Simulation summary

[r²SCAN] monoclinic hafnium oxide in P2_1/c, #14, nearest-neighbor Ba_Hf–Al_Hf pair (remark: the host may rearrange around Al_Hf–Ba_Hf(0); the host may rearrange around Ba_Hf(0)): binding energy (positive if they attract) (Al_Hf(0) + Ba_Hf(0) → Al_Hf–Ba_Hf(0)) = 2.09 eV